{"formula": "Ga-Zn-O in the amorphous phase (Ga:Zn at. ratio 1:1)", "case": "Zn atom (bonded to 4 O at 1.88 to 2.13 Å), defect-free quenched configuration #5", "xc": "r2SCAN with semicore states", "remark": "such values missed their lab check; a learned potential made the glass", "nuclear quadrupole coupling constant C_Q of ⁶⁷Zn [MHz]": 30.8}
{"formula": "amorphous Ga-Zn oxide (Ga:Zn = 2:1)", "case": "Zn atom (bonded to 4 O at 1.93 to 2.05 Å), defect-free, quenched sample 6", "xc": "r2SCAN with semicore states", "remark": "such values missed their lab check; a learned potential made the glass", "nuclear quadrupole coupling constant C_Q of ⁶⁷Zn [MHz]": 33.0}
{"formula": "In-Zn-O in the amorphous phase (In:Zn at. ratio 1:5)", "case": "Zn atom (with a share of the trapped electrons; neighbours O at 1.98 and 1.99 Å; nearest metal Zn at 2.36 Å; 1.65 Å from the defect) at an O vacancy (charge 0; the missing O was bonded to 1 In and 3 Zn; nearest metals Zn at 1.6 Å, Zn at 2.1 Å, Zn at 2.3 Å, In at 2.6 Å and Zn at 3.3 Å)", "xc": "HSE06 on r2SCAN geometries", "remark": "such values missed their lab check; a learned potential made the glass", "nuclear quadrupole coupling constant C_Q of ⁶⁷Zn [MHz]": 40.8, "electric field gradient asymmetry parameter": 0.71}
{"formula": "In-Zn-O in the amorphous phase (In:Zn at. ratio 1:2)", "case": "Zn atom (bonded to 4 O; 3.93 Å from the defect) at interstitial H (charge -1; as a hydroxyl; nearest metals Zn at 2.2 Å, Zn at 2.2 Å, Zn at 2.6 Å, In at 2.7 Å and In at 2.9 Å)", "xc": "r2SCAN meta-GGA", "remark": "such values missed their lab check; a learned potential made the glass; it may ionize in a larger cell; metals trap two of the electrons, and in HSE06 such forms are almost never as stable as charge +1", "nuclear quadrupole coupling constant C_Q of ⁶⁷Zn [MHz]": 17.4, "electric field gradient asymmetry parameter": 0.44}
{"formula": "In-Zn-O in the amorphous phase (In:Zn at. ratio 2:1)", "case": "Zn atom (neighbours O at 2.11, 2.11, 2.16 and 2.37 Å; H at 1.59 Å; nearest metal Zn at 2.75 Å; 1.59 Å from the defect) at interstitial H (charge -1; as H on metal; nearest metals Zn at 1.6 Å, Zn at 2.2 Å, Zn at 2.7 Å, In at 2.8 Å and Zn at 3.0 Å)", "xc": "r2SCAN meta-GGA", "remark": "such values missed their lab check; a learned potential made the glass; usually not the lowest form at this charge; includes a lasting rearrangement of the glass", "nuclear quadrupole coupling constant C_Q of ⁶⁷Zn [MHz]": -21.1, "electric field gradient asymmetry parameter": 0.75}
{"formula": "amorphous In-Ga-Zn oxide (In:Ga:Zn = 1:3:6)", "case": "Zn atom (neighbours O at 1.84, 1.85 and 1.96 Å; nearest metal Zn at 2.96 Å; 2.01 Å from the defect) at an O vacancy (charge +2; the missing O was bonded to 1 Ga and 3 Zn; nearest metals Zn at 2.0 Å, Zn at 2.0 Å, Ga at 2.2 Å, Zn at 2.8 Å and Ga at 3.0 Å)", "xc": "r2SCAN meta-GGA", "remark": "such values missed their lab check; a learned potential made the glass; includes a lasting rearrangement of the glass", "nuclear quadrupole coupling constant C_Q of ⁶⁷Zn [MHz]": 54.4, "electric field gradient asymmetry parameter": 0.52}
{"formula": "Ga-Zn-O in the amorphous phase (Ga:Zn at. ratio 1:5)", "case": "Zn atom (bonded to 5 O at 2.04 to 2.12 Å), defect-free quenched configuration #5", "xc": "r2SCAN with semicore states", "remark": "such values missed their lab check; a learned potential made the glass", "nuclear quadrupole coupling constant C_Q of ⁶⁷Zn [MHz]": 12.7}
{"formula": "In-Zn-O in the amorphous phase (In:Zn at. ratio 1:3)", "case": "Zn atom (bonded to 3 O and 1 H; to 5 O without the defect; 1.70 Å from the defect) at an O vacancy with one H 2.5 Å away (charge -1; as H on metal; the missing O was bonded to 1 In and 3 Zn; the metals nearest to the vacant site are Zn at 1.5 Å, Zn at 1.7 Å, In at 2.1 Å, Zn at 2.1 Å and Zn at 3.1 Å)", "xc": "LAK on r2SCAN geometries", "remark": "such values missed their lab check; a learned potential made the glass; it may ionize in a larger cell; metals trap two of the electrons, and in HSE06 such forms are almost never as stable as charge +1", "nuclear quadrupole coupling constant C_Q of ⁶⁷Zn [MHz]": -19.5}
{"formula": "Ga-Zn-O in the amorphous phase (Ga:Zn at. ratio 1:2)", "case": "Zn atom (bonded to 4 O; 3.02 Å from the defect) at interstitial H (charge +1; as a hydroxyl; nearest metals Ga at 2.4 Å, Zn at 2.4 Å, Zn at 2.5 Å, Zn at 2.9 Å and Zn at 3.0 Å)", "xc": "LAK on r2SCAN geometries", "remark": "such values missed their lab check; a learned potential made the glass; includes a lasting rearrangement of the glass", "nuclear quadrupole coupling constant C_Q of ⁶⁷Zn [MHz]": 30.2}
{"formula": "amorphous multicomponent oxide with In, Ga and Zn cations in a mole ratio of 5:1:6", "case": "Zn atom (bonded to 5 O at 1.89 to 2.35 Å), defect-free quenched configuration #7", "xc": "LAK on r2SCAN geometries", "remark": "such values missed their lab check; a learned potential made the glass", "nuclear quadrupole coupling constant C_Q of ⁶⁷Zn [MHz]": -30.1}